Calculated properties

[HSE06] zinc on the silicon site near the interface of a-SiO2 on a-InGaZnO4, z = 1.0 Å into a-SiO2 (z = 0 at interface 1), bonding neighbors: 4 O (remark: one site in one model; a metastable level; not converged with the cell's size; this method missed its lab check): transition level above valence band of amorphous InGaZnO4 (0/-1) = 0.63 eV, transition level below conduction band of amorphous InGaZnO4 (0/-1) = 2.00 eV, transition level above valence band of amorphous SiO2 (0/-1) = 1.07 eV, transition level below conduction band of amorphous SiO2 (0/-1) = 6.40 eV, transition level above valence band of amorphous InGaZnO4 (-1/-2) = 1.20 eV, transition level below conduction band of amorphous InGaZnO4 (-1/-2) = 1.43 eV